DFT results

| Crystal | Case | Method | Remark | Result |
|---|---|---|---|---|
| amorphous WO3 slab with a surface OH density of 4.1 per nm², modeling the native oxide on tungsten | reaction [C4H12NSi]H* + MoCl5 → [C4H12NSi]MoCl4* + HCl at a full inhibitor layer of bis(dimethylamino)dimethylsilane (bound by SiMe2(NMe2)2 + 2 H* → SiC4H13N* + C2H7N; 2.0 per nm²), A = 1.46 nm², P = 10 Pa | transition-state theory on optB88-vdW//r²SCAN+rVV10 | not checked against measurements; a product has no bond to the surface, and might desorb; one patch of a glass that a learned potential made; other bonds change too; the reference layer relaxed to a lower form; with estimated vibrations | log10 of the reverse rate constant in s⁻¹ (400 °C) 6.5; Arrhenius activation energy of desorption of the gaseous product (400 °C) 0.48 eV; log10 of the rate constant of desorption of the gaseous product in s⁻¹ (400 °C) 11.2 |
| clean tungsten (110) surface | reaction SiMe2Cl2 → SiC2H6* + Cl* + Cl* (in which further bonds part too; SiMe2Cl2 = dichlorodimethylsilane), A = 1.13 nm², P = 10 Pa | transition-state theory on rev-vdW-DF2//r²SCAN+rVV10 | this method missed its lab check on sticking probabilities; other bonds change too | log10 of the reverse rate constant in s⁻¹ (250 °C) -14.0 |
| amorphous HfO2 with 6.7 OH per nm² | reaction O-H* + RuO4 → O-RuO3(OH)*, 1.19 nm² cell, gas at 10 Pa | transition-state theory on r²SCAN+rVV10 | this method missed its lab check on sticking probabilities; one patch of a glass that a learned potential made | log10 of the reverse rate constant in s⁻¹ (250 °C) 9.5 |
| bare TiN(100) surface | reaction MoCl5 → MoCl5* (between the inhibitors) at a full inhibitor layer of aniline (bound by aniline → C6H6N* + ½ H2; 4.5 per nm²), A = 1.78 nm², P = 10 Pa | transition-state theory on rev-vdW-DF2//r²SCAN+rVV10 | not checked against measurements; from a constrained structure, not a true saddle; the top may be a constrained point on the way into the layer; with estimated vibrations | log10 of the reverse rate constant in s⁻¹ (400 °C) 1.4 |
| clean copper (111) surface | reaction Hf(NMe2)4 → C8H23HfN4* + H* (by C-H scission; Hf(NMe2)4 = tetrakis(dimethylamido)hafnium) at a full inhibitor layer of butanethiol (bound by BuSH → C4H9S* + ½ H2; 6.1 per nm²), less one molecule per cell,, A = 1.48 nm², P = 10 Pa | transition-state theory on r²SCAN+rVV10 | not checked against measurements; a higher saddle may lie on the way; a product has no bond to the surface, and might desorb; with estimated vibrations | log10 of the reverse rate constant in s⁻¹ (250 °C) -4.8 |
| clean ruthenium (0001) surface | reaction Ru(PhEt)(Et-chd) → Ru(PhEt)* + Et-chd* (Ru(PhEt)(Et-chd) = (1-ethyl-1,4-cyclohexadiene)(ethylbenzene)ruthenium) at a full inhibitor layer of trimethoxy(propyl)silane (bound by Si(nPr)(OMe)3 → SiC6H15O3* + ½ H2; 1.9 per nm²), A = 1.57 nm², P = 10 Pa | transition-state theory on r²SCAN+rVV10 | not checked against measurements; a higher saddle may lie on the way; a spectator ligand has slipped on or left its metal; from a constrained structure, not a true saddle; the inhibitors move aside, over an unknown barrier; with estimated vibrations | log10 of the reverse rate constant in s⁻¹ (250 °C) -1.2 |
| a-SiO2 with an OH site density of 4.1 sites/nm² | reaction O-H* + SiH3Cl → O-SiH3* + HCl, A = 1.45 nm², P = 10 Pa | transition-state theory on rev-vdW-DF2//r²SCAN+rVV10 | this method missed its lab check on sticking probabilities; one patch of a glass that a learned potential made; the reference surface relaxed to a lower form; the slab has a lower form | log10 of the reverse rate constant in s⁻¹ (250 °C) 2.1; log10 of the reaction probability per collision (250 °C) -9.7 |
| amorphous Si2N2O with 1.7 NH2, 3.4 OH and 3.4 NH per nm² | reaction O-H* + SiHCl3 → O-SiHCl2* + HCl, 1.18 nm² cell, gas at 10 Pa | transition-state theory on optB88-vdW//r²SCAN+rVV10 | r2SCAN+rVV10 missed its lab check on sticking probabilities; its edge-sharing tetrahedra may be unusually reactive; one patch of a glass that a learned potential made; the adsorbed by-product has given its proton to another atom; the slab has a lower form | log10 of the reverse rate constant in s⁻¹ (250 °C) 1.6 |
| a-Ta2O5 with an OH site density of 4.7 sites/nm² | reaction O-H* + MoO2Cl2 → O-MoO2Cl* + HCl at a full inhibitor layer of acetic acid (bound by AcOH + OH* → C2H3O2* + H2O; 3.9 per nm²), less one molecule per cell,, A = 1.27 nm², P = 10 Pa | transition-state theory on ωB97M-V//r²SCAN+rVV10 | not checked against measurements; from a constrained structure, not a true saddle; one patch of a glass that a learned potential made; other bonds change too; the slab has a lower form; with estimated vibrations | log10 of the reverse rate constant in s⁻¹ (400 °C) 7.7 |
| a-Si3N4 surface bearing 4.3 NH2 groups and 4.3 NH groups per nm² | reaction N-H* + Ru(EtCp)2 → N-Ru(EtCp)* + EtCpH (Ru(EtCp)2 = bis(ethylcyclopentadienyl)ruthenium), A = 1.16 nm², P = 10 Pa | transition-state theory on HSE06-D3(BJ)//r²SCAN+rVV10 | r2SCAN+rVV10 missed its lab check on sticking probabilities; a higher saddle may lie on the way; a lower path may exist; its edge-sharing tetrahedra may be unusually reactive; one patch of a glass that a learned potential made; the slab has a lower form | log10 of the reverse rate constant in s⁻¹ (250 °C) 9.3; log10 of the reaction probability per collision (250 °C) -21.2 |
| native-oxide model for ruthenium consisting of a disordered RuO2 layer on Ru(0001) with 3.8 OH per square nanometre | reaction O-H* + Ru(tmm)(CO)3 → O-Ru(CO)3(tmm·H)* (Ru(tmm)(CO)3 = tricarbonyl(trimethylenemethane)ruthenium) at a full inhibitor layer of bis(dimethylamino)dimethylsilane (bound by SiMe2(NMe2)2 + H* → SiC4H12N* + C2H7N; 1.9 per nm²), A = 1.57 nm², P = 10 Pa | transition-state theory on rev-vdW-DF2//r²SCAN+rVV10 | not checked against measurements; from a constrained structure, not a true saddle; its electronic state is in doubt; one patch of a glass that a learned potential made; other bonds change too; the true top may be higher; with estimated vibrations | log10 of the reverse rate constant in s⁻¹ (250 °C) 9.7 |
| clean molybdenum (110) surface | reaction [C6H5N]H* + MoO2Cl2 → [C6H5N]MoO2Cl* + HCl at a full inhibitor layer of aniline (bound by aniline → C6H6N* + ½ H2; 2.6 per nm²), A = 1.54 nm², P = 10 Pa | transition-state theory on r²SCAN+rVV10 | not checked against measurements; with estimated vibrations | log10 of the reverse rate constant in s⁻¹ (400 °C) 5.6; Arrhenius activation energy of desorption of the gaseous product (400 °C) 0.48 eV; log10 of the prefactor of desorption of the gaseous product in s⁻¹ (400 °C) 15.9; log10 of the rate constant of desorption of the gaseous product in s⁻¹ (400 °C) 12.4; log10 of the reaction probability per collision (400 °C) -9.2 |
| 2×1-reconstructed Si(100) with both atoms of each dimer terminated by one H apiece | reaction Si-H* + Hf(MeCp)2Me2 → Si-Hf(MeCp)2Me* + CH4 (Hf(MeCp)2Me2 = dimethylbis(methylcyclopentadienyl)hafnium), A = 1.18 nm², P = 10 Pa | transition-state theory on HSE06-D3(BJ)//r²SCAN+rVV10 | r2SCAN+rVV10 missed its lab check on sticking probabilities | log10 of the reverse rate constant in s⁻¹ (250 °C) -7.5; log10 of the reaction probability per collision (250 °C) -8.9 |
| a-Al2O3 with an OH site density of 7.2 sites/nm² | reaction O-H* + Mo(NMe2)4 → O-Mo(NMe2)3* + HNMe2 (Mo(NMe2)4 = tetrakis(dimethylamido)molybdenum) at a full inhibitor layer of bis(dimethylamino)dimethylsilane (bound by SiMe2(NMe2)2 + H* → SiC4H12N* + C2H7N; 1.8 per nm²), A = 1.11 nm², P = 10 Pa | transition-state theory on optB88-vdW//r²SCAN+rVV10 | not checked against measurements; from a constrained structure, not a true saddle; its electronic state is in doubt; one patch of a glass that a learned potential made; the slab has a lower form; with estimated vibrations | log10 of the reverse rate constant in s⁻¹ (250 °C) 10.5 |
| amorphous MoO3 with 4.1 OH per nm² (a model of molybdenum's native oxide) | reaction O-H* + Ru(EtCp)2 → O-Ru(EtCp)* + EtCpH (Ru(EtCp)2 = bis(ethylcyclopentadienyl)ruthenium), 1.46 nm² cell, gas at 10 Pa | transition-state theory on optB88-vdW//r²SCAN+rVV10 | r2SCAN+rVV10 missed its lab check on sticking probabilities; one patch of a glass that a learned potential made | log10 of the reverse rate constant in s⁻¹ (250 °C) 7.7; log10 of the reaction probability per collision (250 °C) -2.9 |
| hydroxylated monoclinic ZrO2(-111), with 4.5 bridging OH per nm² | reaction O-H* + HfCp2Cl2 → O-Hf(C5H5)Cl2* + CpH (HfCp2Cl2 = dichlorobis(cyclopentadienyl)hafnium), 1.33 nm² cell, gas at 10 Pa | transition-state theory on HSE06-D3(BJ)//r²SCAN+rVV10 | r2SCAN+rVV10 missed its lab check on sticking probabilities; a higher saddle may lie on the way; a lower path may exist; other bonds change too; with estimated vibrations | log10 of the reverse rate constant in s⁻¹ (250 °C) 8.8; log10 of the reaction probability per collision (250 °C) 0.0 |
| pristine C54-TiSi2(001) | reaction AcOH → OAc* + H* (by O-H scission, with further changes of bonds; AcOH = acetic acid), A = 1.57 nm², P = 10 Pa | transition-state theory on optB88-vdW//r²SCAN+rVV10 | r2SCAN+rVV10 missed its lab check on sticking probabilities; its electronic state is in doubt; other bonds change too; the slab has a lower form | log10 of the reverse rate constant in s⁻¹ (250 °C) 0.3; log10 of the reaction probability per collision (250 °C) 0.0 |
| Cu2O(100) with 5.6 bridging OH per nm² (a model of copper's native oxide) | reaction O-H* + MoF6 → O-MoF5* + HF, 1.43 nm² cell, gas at 10 Pa | transition-state theory on HSE06-D3(BJ)//r²SCAN+rVV10 | r2SCAN+rVV10 missed its lab check on sticking probabilities; a spin crossing wasn't calculated; its electronic state is in doubt | log10 of the reverse rate constant in s⁻¹ (250 °C) 0.6 |
| (0001) facet of wurtzite-type ZnO bearing 5.6 bridging hydroxyl (OH) groups per square nanometer | reaction MoO2Cl2 → MoO2Cl* + Cl*, A = 1.08 nm², P = 10 Pa | transition-state theory on ωB97M-V//r²SCAN+rVV10 | r2SCAN+rVV10 missed its lab check on sticking probabilities; a higher saddle may lie on the way; a lower path may exist; other bonds change too; the polar slab has an unscreened field | log10 of the reverse rate constant in s⁻¹ (250 °C) 10.5 |
| a-TiO2 with an OH site density of 4.1 sites/nm² | reaction O-H* + Ru(tmm)(CO)3 → O-Ru(CO)3(tmm·H)* (Ru(tmm)(CO)3 = tricarbonyl(trimethylenemethane)ruthenium) at a full inhibitor layer of aniline (bound by aniline + OH* → C6H6N* + H2O; 2.7 per nm²), A = 1.46 nm², P = 10 Pa | transition-state theory on optB88-vdW//r²SCAN+rVV10 | not checked against measurements; an unconfirmed saddle; one patch of a glass that a learned potential made; other bonds change too; with estimated vibrations | log10 of the reverse rate constant in s⁻¹ (250 °C) -4.5 |